Calculated properties

(10-11) silicon dicarbide surface (P-3m1), d_slab = 11.9 Å; PBE (remark: doubtful: it includes the strain energy of another functional's geometry); specific surface energy: 2.2 J/m^2
(010) TaTiO4 surface (Cmmm), d_slab = 13.6 Å; vdW-DF-C09 (remark: doubtful: it includes the strain energy of another functional's geometry); specific surface energy: 0.9 J/m^2
(100) Fe6AlAsN2 surface (I-42m), d_slab = 7.8 Å; PBE; specific surface energy: 1.7 J/m^2
Si2CGe (Cm), (010) surface, 8.6 Å film; PBE; specific surface energy: 0.9 J/m^2
(11-20) In2GaAs3 surface (P3m1), d_slab = 8.4 Å; PBEsol; specific surface energy: 0.5 J/m^2
(110) B2 WMo surface, d_slab = 6.7 Å; EAM (force field); specific surface energy: 2.4 J/m^2
(10-10) CoAg surface (P63/mmc), d_slab = 6.9 Å; PET-OMat-S (machine-learned potential) (remark: doubtful); specific surface energy: 0.8 J/m^2
VFe2Co (P4/mmm), (110) surface, 4.0 Å film; MACE-MPA-0 (machine-learned potential); specific surface energy: 2.3 J/m^2
WRuO4 (Cmmm), (100) surface, 10.2 Å film; PW91 (remark: doubtful: it includes the strain energy of another functional's geometry); specific surface energy: 1.5 J/m^2
(001) rock-salt cesium bromide surface (Fm-3m), d_slab = 14.4 Å; revPBE+D3(BJ) (remark: doubtful: it includes the strain energy of another functional's geometry); specific surface energy: 0.2 J/m^2
CdPdO2 (Pmna), (110) surface, 3.5 Å film; r²SCAN (remark: doubtful: it includes the strain energy of another functional's geometry); specific surface energy: 1.0 J/m^2
(11-20) PtCuAl4 surface (R-3m), d_slab = 4.1 Å; r2SCAN+SOC (remark: doubtful: it includes the strain energy of another functional's geometry); specific surface energy: 1.5 J/m^2
(010) InSc2N3 surface (Immm), d_slab = 9.1 Å; PET-MAD-S 1.6+D3(BJ) (machine-learned potential); specific surface energy: 1.5 J/m^2
FeNiB2 (Amm2), (010) surface, 8.6 Å film; PET-OMat-S (machine-learned potential); specific surface energy: 2.8 J/m^2
(010) InGaN2 surface (Pmc21), d_slab = 11.8 Å; PET-OMat-S+D3(BJ) (machine-learned potential); specific surface energy: 1.7 J/m^2
CaC2-type LuC2 (I4/mmm), (100) surface, 8.8 Å film; LDA (remark: doubtful: it includes the strain energy of another functional's geometry); specific surface energy: 1.6 J/m^2